Calculations on H_i point defect near the interface of a-La2O3 on a-SiO2 (3.1 Å into the amorphous La2O3 from interface 1, bonded to 1 La + 1 O at charge +1, bonded to 3 La at charge -1, Fermi level at the VBM of amorphous La2O3, against H2 molecules) with r²SCAN (remark: one site in one model; not checked against measurements) yield an E^f (q = +1) of -2.31 eV and an E^f (q = -1) of 2.82 eV.

Calculations on the first activated complex formed as HF splits the aluminum–phosphorus bond of AlCl2(H2O)-PH2 (a cluster mimicking AlP) in aqueous solution (3 further explicit waters, etchant at 1 mol/L, a path on which the metal first binds the new group; at this point: 3 H transfers) with B3LYP-D4/C-PCM yield an Al–P distance to the leaving group of 2.446 Å and an imaginary frequency magnitude of 638 cm^-1.

Calculations on the band of the O-H stretch of OH bonded to Si (2 modes per cell) at the reacting site before the step O-H* + O-Ru(C5H5)* → (O)2Ru* + CpH (earlier: RuCp2 binds at O-H and loses Cp as CpH) on amorphous SiO2 with 4.1 OH per nm² (1.5 nm² cell) with GGA-PBEsol (remark: not checked against measurements; one small patch, and a learned potential made the glass) yield an IR intensity per cell from the dynamic dipole normal to the surface of 45 km/mol.

With CCSD(T)//ωB97X-D3(BJ), we obtain for the gas-phase dissociative ionization e⁻ + Ni(CO)(PMe3) → Ni(CO)⁺ + PMe3 + 2 e⁻ (remark: not checked against measurements; a large triples correction) an E_th (thermochemical, 0 K) of 9.85 eV.

Calculations on the reaction CH3C(O)OOH + Si(OH)3(PH2) → CH3COOH + Si(OH)3(OPH2) in aqueous solution (undissociated molecules at 1 mol/L in pure water, no explicit solvent) with PBE0-D3(BJ)/SMD//B3LYP-D4 (remark: checked against only a few measurements) yield a Gibbs free energy change for the reaction at 25 °C of -385.5 kJ/mol.

With HSE06 on r2SCAN geometries, we obtain for Zn_i at the 90° Sb-core Shockley partial in GaSb (No. 216) (Burgers vector 1/6⟨112⟩, line along ⟨110⟩, glide plane (111), core structure: glide set, with the double-period reconstruction, one defect per 17.3 Å of line) (remark: not checked against measurements; an electronic state is unsure) a lowest-formation-energy charge state in the dislocation core, E_F at midgap of -2 e, a most stable charge state in the bulk with the Fermi level at mid-gap of 0.00 e and an ε(+2/0) − E_VBM in the bulk of 0.02 eV.

Calculations on an O atom (in ClMoO2; bonded to Mo, and to In of the surface; one of 2 alike) of the adsorbed product of the step MoO2Cl2 → MoO2Cl* + Cl* on clean InAs(110) (coverage 0.64 per nm²) with r2SCAN ΔSCF on r2SCAN+rVV10 geometries (remark: its lab check passed, but had no case like this; the product may have lower forms; less sure, as electrons probably drifted into a level that the hole pulls down) yield an E_B(O 1s) (adsorbate-free surface E_vac = 0, calibrated to one experimental line) of 535.74 eV.

Calculations on a regular Ge-Ge bond decorated with 2 H near the Ge(001)/nitrided GeO2 interface (1.1 Å into the Ge from interface 2) with HISS (remark: one site in one model; not checked against measurements) yield a total detachment energy of 2 H to free atoms at unchanged charge state 0 of 3.93 eV, an energy released on binding 2 free H atoms, E_F at mid-gap of Ge of 3.93 eV and an energy released on binding 2 free H atoms, E_F = E_CBM of Ge of 3.93 eV.